DFT results

When gaseous Si(iPr)F2 (name: difluoro(isopropyl)silicon) is calculated with binary-encounter-Bethe (BEB) theory on Hartree-Fock orbitals with an ωB97M-V threshold (remark: not checked against measurements), the peak electron-impact total ionization cross section (TICS) is 12.0 Å² and the position of the maximum in the electron ionisation cross-section is 84 eV.
We ran G0W0@r2SCAN + r2SCAN relaxation energies on Ce on the Al site in wurtzite AlN in P63mc (remark: less sure for a partly filled d or f shell; the host's gap may be too narrow; a doubtful quasiparticle; not converged with the cell's size; not checked against measurements) and found that its trap level Et − Ev (+/0) is 2.93 eV.
We ran harmonic transition-state theory on rev-vdW-DF2 on the dissociation of adsorbed PH into adsorbed H and P on Al/Co-terminated CoAl(110) (remark: this method missed its lab check on barriers; the saddle is mainly another motion than the bond's breaking) and found that its base-10 logarithm of the forward reaction rate constant in s⁻¹ at 200 °C is 8.9, its base-10 logarithm of the forward reaction rate constant in s⁻¹ at 300 °C is 9.7, its base-10 logarithm of the forward reaction rate constant in s⁻¹ at 400 °C is 10.2 and its log10 of the site-normalized backward rate constant in s⁻¹ at unit coverages, 300 °C is 3.2.
When an isolated pair of neutral Be and Nb atoms (lowest electronic state found, head-on collision, by centre-of-mass energy) is calculated with scalar-relativistic Hartree-Fock (remark: not checked against measurements), the distance of closest approach at 1000 eV is 0.3519 Å and the distance of closest approach at 3000 eV is 0.2086 Å.
When substitutional Ge in α-Ti is calculated with PBEsol (remark: this method missed its lab check), the change in defect formation energy at -1.5% volumetric strain under hydrostatic deformation is -50 meV, the change in defect formation energy at +1.5% volumetric strain under hydrostatic deformation is 49 meV, the change in defect formation energy at -2% biaxial strain in the (001) plane is -100 meV, the change in defect formation energy at +2% biaxial strain in the (001) plane is 76 meV, the formation energy relative to the unstrained crystal at -1% strain under [100] uniaxial stress is -14 meV and the formation energy relative to the unstrained crystal at +1% strain under [100] uniaxial stress is 13 meV.
We ran PBEsol on Dy-doped m-Hf0.5Zr0.5O2 (P21/c), 6.25 cat% Dy, with 1.56% compensating O vacancies (0 GPa, Hf15Zr15Dy2O63 quasirandom supercell, single configuration) and found that its direction-averaged clamped-strain static permittivity is 19.0, its lowest principal low-frequency permittivity at constant strain, electronic plus ionic is 16.1, its median principal value of the static relative permittivity tensor, constant strain is 19.6 and its largest principal static relative permittivity ε^S is 21.4.
We ran HSE06 ΔSCF on r2SCAN+rVV10 geometries on a Ga atom (bonded to 3 C) of gaseous tris(tert-butyl)gallium (Ga(tBu)3) (one molecule in free space) (remark: its lab check passed, but lacked some of these elements; its calibration, in a metal, may not carry over) and found that its Ga 2p3/2 photoelectron peak position on a vacuum-referenced binding-energy scale calibrated with one experimental line is 1122.49 eV.
We ran optB88-vdW//rev-vdW-DF2 on the (113) facet of TiSi2 in Fddd (outer planes as cut: Si/Si/Si/Si at depths of 0.0/0.6/0.8/1.4 Å, axes: 4.8 × 8.3 × 8.5 Å) (remark: not checked against measurements; in this method the crystal is unstable against its neighbouring phases) and found that its surface energy γ (at mid-range chemical potentials) is 1.9 J m⁻².